Compound	Symmetry	Theory	Magnetic moment [μB per atom]
BaTiO3	Cmc21	r2SCAN+rVV10	0.00
orthorhombic F2 K1 O2 P1	Pnma, #62	r²SCAN	0.00
trigonal La1 Li3 Sb2	P-3m1, #164	r2SCAN+rVV10	0.00
cubic Hf1 S1 Se1	F-43m, #216	r2SCAN+rVV10	0.00
triclinic Cl1 Pb1 S1 Tl1	P-1, #2	r2SCAN+rVV10	0.00
SrCu3O4	Pmmm	rev-vdW-DF2	0.00
cubic Ag1 Cs2 F6 Ga1	Fm-3m, #225	r2SCAN+rVV10	0.00
cubic Ca3 In1 N1	Pm-3m, #221	PBEsol	0.00
orthorhombic Al1 Bi2 Na1 Rb2	Ibam, #72	r2SCAN+rVV10	0.00
hexagonal H1 Li1	P63/mmc, #194	r2SCAN+D4	0.00
SrInPO4	Pnma	r2SCAN+rVV10	0.00
rhombohedral Cu1 I1 Te1 Zn1	R3m, #160	HSE06	0.00